Computed values

GaAs, -1.5% uniaxial deformation along [111] / bond-order (force field) / strain energy: 1.902 meV/atom / stress along the uniaxial loading direction (positive for tension): -1.781 GPa
FePdNi2 in Pmm2, +0.75% shear strain between [010] and [100] / PET-OMat-S (machine-learned potential) / strain energy: 0.242 meV/atom / σ_shear: 0.846 GPa
Li2TeO3 in Cc, -1% biaxial strain in the (100) plane / PET-OMat-S (machine-learned potential) / strain energy: 0.587 meV/atom / mean biaxial stress (tension positive): -0.721 GPa
TaSiC2 in Pm, -1.5% uniaxial strain along [001] / CHGNet 0.3.0 (machine-learned potential) / strain energy: 0.543 meV/atom / stress along the uniaxial loading direction (positive for tension): -1.159 GPa
TiSi₂C₃ in I4̄m2, biaxially strained by -2% in the (001) plane / PBE / strain energy: 9.959 meV/atom / mean biaxial stress (tension positive): -7.180 GPa
Ti3AlN in Pm-3m, +1.5% uniaxial strain along [110] / PBE / strain energy: 0.845 meV/atom / stress along the uniaxial loading direction (positive for tension): 1.286 GPa
WO3 in P-421m, +1.2% biaxial strain in the (001) plane / PBE / strain energy: 1.759 meV/atom / mean biaxial stress (tension positive): 1.548 GPa
ordered Hf₀.₅Ti₀.₅O₂ in Pc, +1% uniaxial deformation along [100] / PBE / strain energy: 0.810 meV/atom / stress along the uniaxial loading direction (positive for tension): 2.566 GPa
Ta2O5 in Cmmm, +1.5% uniaxial strain along [001] / MACE-MPA-0 (machine-learned potential) / strain energy: 5.995 meV/atom / stress along the uniaxial loading direction (positive for tension): 8.827 GPa
Ga₄C in R3̄m, biaxially strained by -0.5% in the (0001) plane / MACE-MPA-0 (machine-learned potential) / strain energy: 0.186 meV/atom / mean biaxial stress (tension positive): -0.304 GPa
LiV₂O₄ in Fd3̄m, -1.5% uniaxial deformation along [001] / CHGNet 0.3.0 (machine-learned potential) / strain energy: -0.353 meV/atom / stress along the uniaxial loading direction (positive for tension): 0.040 GPa
PtCoOSe in R3m, +3% uniaxial deformation along [112̄0] / CHGNet 0.3.0 (machine-learned potential) / strain energy: 1.058 meV/atom / stress along the uniaxial loading direction (positive for tension): 0.688 GPa
ordered Zr₀.₁₂₅Ti₀.₈₇₅N in P2/m, +2.4% uniaxial deformation along [001] / MACE-MPA-0 (machine-learned potential) / strain energy: 5.553 meV/atom / stress along the uniaxial loading direction (positive for tension): 7.488 GPa
ZrCl₃ in P6₃/mcm, biaxially strained by -2% in the (112̄0) plane / PBE+D3(BJ) / strain energy: 4.420 meV/atom / mean biaxial stress (tension positive): -1.364 GPa
CdZnSSe in P3m1, biaxially strained by -2.4% in the (0001) plane / PBE / strain energy: 9.938 meV/atom / mean biaxial stress (tension positive): -2.578 GPa
Cu₃Se₂Te in P3m1, biaxially strained by +1% in the (0001) plane / PET-OMAD-S (machine-learned potential) / strain energy: 1.530 meV/atom / mean biaxial stress (tension positive): 1.213 GPa